Simulation summary

- orthorhombic AuGa [Pnma], Al replacing Ga (AlGa), 1/16 substitution: WC density of states within about 0.4 eV of the Fermi energy 0.271 states/eV per atom
- monoclinic InMoO4 [P2_1/c], (001)-oriented surface, 7.3 Å thick: DFT (PBEsol) electron affinity (EA) 4.71 eV
- monoclinic Ag15Al8Hg [C2/m]: hybrid DFT (HSE06) density of states within about 0.4 eV of the Fermi energy 0.219 states/eV per atom
- monoclinic Ge2PdSr2 [C2/m], neutral missing Sr atom (VSr) (11-fold site), 30 atoms/cell: vdW-DF3-opt2 density of states within about 0.4 eV of the Fermi energy 0.536 states/eV per atom
- trigonal Bi3Sb3Se2Te7 [P3m1], As replacing Te (AsTe) (site 3 of 7), 1/21 substitution: r²SCAN+D3(BJ) unit-cell parameter a 4.262 Å, c lattice constant 30.44 Å, average nearest-neighbor distance at the 3-coordinate dopant site 2.798 Å, change in average atomic volume -1.790 %
- RhSb2Sr6, film, in (10-10) orientation,, ca. 8 Å thick, in the ordered crystal's own setting: PBEsol+D3(BJ)-ATM density of states within about 0.2 eV of the Fermi energy 0.545 states/eV per atom
- tetragonal FeNb2 [I4/mcm], (100)-oriented surface, 9.0 Å thick: DFT (r2SCAN) net magnetization 0.26 μB/atom
- tetragonal NiRuSc2 [P4/mmm], Au replacing Ni (AuNi), 1/8 substitution: rVV10 density of states within about 0.4 eV of the Fermi energy 0.468 states/eV per atom
- monoclinic Fe4Ta4TiV3 [P2/m]: DFT (PBEsol) mean atomic volume 13.6 Å³/atom
- bcc tantalum, (001)-oriented surface, 14.8 Å thick: DFT (r2SCAN) computed electronic band gap 0.00 eV [observed: bulk Ta (Im-3m): band gap 0 eV (a metal, no gap)]
- tetragonal AgAl3 [P4/nmm], (110)-oriented surface, 8.1 Å thick: DFT (r2SCAN) nearest-neighbor distance averaged over all atoms 2.811 Å, separation of the film's two opposite outermost atomic planes 6.191 Å, closest atom–atom distance 2.778 Å
- hexagonal NbS6Se2W3 [P-6m2], neutral missing S atom (VS) (site 1 of 3), 36-atom cell, chemical potentials of the pure elements: PET-OMAD-S (machine-learned potential) (remark: doubtful: it includes the strain energy of another functional's geometry) defect formation energy 3.53 eV
- cubic AsNaSr [F-43m], (110)-oriented surface, 12.6 Å thick: optB88-vdW (remark: doubtful: it includes the strain energy of another functional's geometry) surface energy 0.63 J m-2
- SnSiO4 [Cmmm], S substituting for O (3-fold site), 1 in 16: DFT (PBEsol) ΔE_sub 4.18 eV
- tetragonal PdRh2 [I4/mmm], Cu replacing Rh (CuRh), 1/18 substitution: OFR2 density of states within about 0.4 eV of the Fermi energy 1.592 states/eV per atom
- orthorhombic HN2P [P2_12_12_1], (100)-oriented surface, 7.0 Å thick: hybrid DFT (HSE06) computed electronic band gap 3.00 eV